Simulation summary

At the r2SCAN+D4 level, Mg$_{3}$Zn$_{2}$CdSe$_{6}$ (space group P31m) shows a volume of 25.2 Å³ per atom.

At the PBE level, Pt$_{2}$Ni$_{6}$GeSi$_{7}$ (space group Pm) (at 10 GPa) shows a lattice constant a of 5.233 Å, a lattice constant b of 3.378 Å, a lattice constant c of 11.34 Å, a density of 8.379 g/cm³, a mean distance to the nearest neighbour of 2.294 Å and a shortest distance from Ni to its first shell of neighbours of 2.209 Å.

At the PBE level, delafossite LaCuO$_{2}$ (-0.75% biaxial strain in the (0001) plane) shows a lattice constant a of 3.837 Å, a lattice constant c of 17.13 Å, a density of 5.348 g/cm³, a mean distance to the nearest neighbour of 1.973 Å, a shortest distance from O to its first shell of neighbours of 1.815 Å and a longest distance from O to its first shell of neighbours of 1.815 Å. When unstrained LaCuO2 (delafossite, R-3m) is measured, a = 3.833, c = 17.092 Å.

At the PBE level, Ni2AuAg (space group C2/m) (spins ferromagnetic) shows a net magnetic moment of 0.20 μB per atom.

At the MACE-MPA-0 (machine-learned potential) level, LiCa2InO4 (space group P4/mmm) shows a formation energy of -2.12 eV per atom.

According to r²SCAN, a 2D form of PbBr$_{2}$ (lead bromide) has a mean electron effective mass of 0.35 electron masses.

At the SevenNet-0 (machine-learned potential) level, Mn$_{2}$PBr (space group R$\bar{3}$m) (remark: not the ground state) shows a lowest optical phonon at the zone centre (negative if imaginary) of 25.50 cm⁻¹.

At the PBE level, TiSiO4 (space group Cmmm) (+1.6% biaxial strain in the (001) plane) (remark: doubtful) shows a mean electronic relative permittivity of 5.797.